Simulation summary

When Cl diffusion along the Σ5 (001) twist grain boundary in fcc Rh is calculated with RPBE (remark: the same calculation in r2SCAN missed its lab check; may depend on the cell's width), the barrier to chlorine migration by an interstitial or interstitialcy mechanism along [310] is 1.16 eV and the barrier to chlorine migration by an interstitial or interstitialcy mechanism along [-130] is 1.16 eV.